| Formula | Space group | Case | Theory | Remark | E_vac − E_VBM [eV] |
|---|---|---|---|---|---|
| MgZnO₂ (010) surface | C2/m, No. 12 | d_slab = 4.6 Å | DFT (PBE) | - | 4.5 |
| CuPt-ordered Ga₂PAs (11-20) surface | R3m, No. 160 | d_slab = 7.8 Å | DFT (r2SCAN) | - | 5.4 |
| wurtzite BP | P63mc | (11-20) surface, 4.8 Å film | DFT (PBE) | - | 5.8 |
| Sn₂S₃Se | Cm, No. 8 | 2D slab, 2L | PBE+D3(BJ) | doubtful | 6.1 |
| rutile hafnium dioxide (001) surface | - | d_slab = 6.4 Å | revTPSS | - | 6.4 |
| Sn4TeS3Se4 | P3m1 | sheet, 2 layers | optB86b-vdW | - | 6.0 |
| InGaN₂ (11-20) surface | R-3m, No. 166 | d_slab = 9.4 Å | DFT (r2SCAN) | - | 4.8 |
| KLaTi₂O₆ (100) surface | I-42m, No. 121 | d_slab = 5.5 Å | DFT (PBEsol) | - | 5.1 |